bare Ru(0001), P atom (bonded to 3 Ru of the surface) of reacted PCl3 (split into P (on Ru) and 3 × Cl (on Ru)), coverage 0.99 per nm²
functional: r²SCAN ΔSCF on r²SCAN+rVV10 geometries
remark: not checked against measurements; other products may be lower
core-level P 2p3/2 binding-energy shift (relative to P bonded to 3 Cl in gaseous PCl3, after adding the adsorbate-free surface's work function): -6.64 eV
initial-state part of the P 2p3/2 shift (relative to P bonded to 3 Cl in gaseous PCl3, after adding the adsorbate-free surface's work function): -2.75 eV
final-state (screening) part of the P 2p3/2 shift (relative to P bonded to 3 Cl in gaseous PCl3, after adding the adsorbate-free surface's work function): -3.89 eV

bare NiSi(010), in the setting Pnma, whose b is the shortest axis, P atom (bonded to 3 H, and to Ni of the surface) of intact adsorbed PH3, coverage 0.89 per nm²
functional: r²SCAN ΔSCF on r²SCAN+rVV10 geometries
remark: not checked against measurements; the thin slab distorts; the surface is metastable, as it has a lower form; at best metastable, as a reacted form is lower
core-level P 2p3/2 binding-energy shift (relative to P bonded to 3 H in gaseous PH3, after adding the adsorbate-free surface's work function): -1.46 eV
initial-state part of the P 2p3/2 shift (relative to P bonded to 3 H in gaseous PH3, after adding the adsorbate-free surface's work function): 1.58 eV
final-state (screening) part of the P 2p3/2 shift (relative to P bonded to 3 H in gaseous PH3, after adding the adsorbate-free surface's work function): -3.04 eV

Ir(111)-(2×2) with 0.25 ML of O in fcc sites, P atom (in HP; bonded to H, and to O and 2 Ir of the surface) of reacted PH3 (split into HP (on Ir and O), OH (with O from the slab, with no bond to the surface) and H (on Ir)), coverage 0.98 × 10¹⁴ cm⁻²
functional: PBEsol ΔSCF on r²SCAN+rVV10 geometries
remark: not checked against measurements; other products may be lower
core-level P 2p3/2 binding-energy shift (relative to P bonded to 3 H in gaseous PH3, after adding the adsorbate-free surface's work function): -0.57 eV

a-SiO2 with OH coverage of 4.1 nm⁻², P atom (in a molecule with no bond to the surface; bonded to 3 O and C) of intact adsorbed BuPO3H2, coverage 0.69 × 10¹⁴ cm⁻²
functional: r²SCAN ΔSCF on r²SCAN+rVV10 geometries
remark: not checked against measurements; one small patch, and a learned potential made the glass; the surface is metastable, as it has a lower form
core-level P 2p3/2 binding-energy shift (relative to P bonded to 3 O and C in gaseous BuPO3H2): 0.17 eV
initial-state part of the P 2p3/2 shift (relative to P bonded to 3 O and C in gaseous BuPO3H2): 0.95 eV
final-state (screening) part of the P 2p3/2 shift (relative to P bonded to 3 O and C in gaseous BuPO3H2): -0.78 eV

adsorbate-free Rh(111), P atom (bonded to 3 Rh of the surface) of reacted PCl3 (split into P (on Rh) and 3 × Cl (on Rh)), coverage 1.01 × 10¹⁴ cm⁻²
functional: RPBE ΔSCF on r²SCAN+rVV10 geometries
remark: not checked against measurements; other products may be lower
core-level P 2p3/2 binding-energy shift (relative to P bonded to 3 Cl in gaseous PCl3, after adding the adsorbate-free surface's work function): -6.07 eV

distorted form of the adsorbate-free c-TaN(100) surface, P atom (bonded to 3 H, and to Ta of the surface) of intact adsorbed PH3, coverage 0.65 × 10¹⁴ cm⁻²
functional: PBEsol ΔSCF on r²SCAN+rVV10 geometries
remark: not checked against measurements; the thin slab distorts; the surface is metastable, as it has a lower form; the slab is probably too thin, so it may be 0.4 eV off
core-level P 2p3/2 binding-energy shift (relative to P bonded to 3 H in gaseous PH3, after adding the adsorbate-free surface's work function): -1.86 eV

bare, unpassivated (110) NiAl, P atom (bonded to 3 H, and to Ni of the surface) of intact adsorbed PH3, coverage 1.08 × 10¹⁴ cm⁻²
functional: r²SCAN ΔSCF on r²SCAN+rVV10 geometries
remark: not checked against measurements
core-level P 2p3/2 binding-energy shift (relative to P bonded to 3 H in gaseous PH3, after adding the adsorbate-free surface's work function): -1.28 eV
initial-state part of the P 2p3/2 shift (relative to P bonded to 3 H in gaseous PH3, after adding the adsorbate-free surface's work function): 2.02 eV
final-state (screening) part of the P 2p3/2 shift (relative to P bonded to 3 H in gaseous PH3, after adding the adsorbate-free surface's work function): -3.30 eV